compound & symmetry & case & functional & A(¹³C) principal value (smallest in magnitude) [MHz] & intermediate-magnitude principal value of the ¹³C hyperfine tensor [MHz] & ¹³C hyperfine principal value A_zz (largest in magnitude) [MHz] & core-polarization correction to the ¹³C Fermi-contact hyperfine coupling [MHz] \\
\hline
4H-SiC & P63mc & Ge on Si's site next to O on C's site, 4H polytype, charge +1, spin 1/2, on the hexagonal site of C and the quasi-cubic site of Si, about Cs symmetry, nucleus: C with 3 Si at 1.86 to 1.87 Å and 1 Ge at 1.93 Å, 1.93 Å from the atom with the most spin & HSE06 hybrid DFT & 6.43 & 6.44 & 22.4 & -4.58 \\
C & Fd-3m & Au on C's site, charge -1, spin 1, about C3v symmetry, nucleus: C with 4 C at 1.48 to 1.57 Å, 2.55 Å from the atom with the most spin, mean of 3 alike & HSE06 hybrid DFT & 4.42 & 4.80 & 6.82 & -0.32 \\